Simulation summary

We ran DFT-r2SCAN on PdAu2Sn4 [R-3m] and found that its crystal density is 10.06 g/cm³, its mean nearest-neighbor separation is 2.768 angstrom, its lattice parameter along the a axis is 4.435 angstrom, its lattice constant c is 28.35 angstrom and its mean first-shell distance at the Sn site is 2.945 angstrom. When Mo2Si3 [P-4c2] is calculated with DFT-r2SCAN, the formation energy is -0.07 eV atom⁻¹. We ran DFT-PBEsol on MoPd12 [Im-3] and found that its DOS within ~0.4 eV of EF is 1.165 states/eV per atom, its polycrystalline shear modulus in the Voigt-Reuss-Hill approximation is 57.22 GPa, its E_Hill is 156.1 GPa, its elastic modulus C11 is 284.5 GPa, its elastic modulus C12 is 144.4 GPa and its elastic modulus C44 is 49.96 GPa. We ran OFR2 on RePt2 [I41/amd] and found that its calculated bandgap is 0.00 eV. We ran PET-OMat-S (machine-learned potential) on Si3CoPt4 [C2/m] and found that its formation energy is -0.42 eV atom⁻¹. We ran AM05 on L12 Pt3Al (under biaxial strain of -1% in the (111) plane) and found that its calculated bandgap is 0.00 eV. When LaY2Co4In2 [C2/m] is calculated with SevenNet-l3i5 (machine-learned potential) (remark: without LO-TO splitting), the highest phonon wavenumber at q = 0 (without LO–TO splitting) is 236 cm⁻¹. We ran DFT-r2SCAN on Sn5Si3Ge2 [Cm] and found that its calculated bandgap is 0.00 eV. We ran MS0 on V2Rh3 [I4/mmm] (on the lattice of V2Pd3) and found that its DOS within ~0.2 eV of EF is 1.203 states/eV per atom. When CGa4Cl6O [R3m] (at a pressure of 1 GPa) is calculated with PET-MAD-S 1.6+D3(BJ) (machine-learned potential), the mean atomic volume is 24.0 Å^3/atom. We ran DFT-r2SCAN on HfCrIr6 [P4/mmm] and found that its formation energy is -0.53 eV atom⁻¹. We ran PET-OMat-S (machine-learned potential) on Hf3Co4Al [R-3m] and found that its elastic modulus C44 is 76.71 GPa, its Poisson's ratio νH in the Hill approximation is 0.286, its longitudinal sound velocity vl (polycrystalline) is 4.779 km s⁻¹, its S-wave velocity of the polycrystalline material is 2.616 km s⁻¹ and its elastic Debye temperature θD is 353.8 K. When DyIBr [P2_1/m] (at the lattice parameters of LaIBr) is calculated with HISS, the magnetization M is 1.33 μ_B/atom. When CsPH [C2/m] is calculated with DFT-r2SCAN, the crystal density is 3.301 g/cm³, the mean nearest-neighbor separation is 1.973 angstrom, the lattice parameter along the a axis is 11.67 angstrom, the b-axis length is 5.561 angstrom, the lattice constant c is 5.113 angstrom and the lattice parameter β (conventional cell) is 90.92 deg. We ran DFT-r2SCAN on ordered MgZr0.5Ti0.5O3 [R3] and found that its mean atomic volume is 10.8 Å^3/atom. When Rb2NaFeBr6 [Immm] (spins parallel) is calculated with B3LYP, the largest on-site spin moment is 3.937 μB.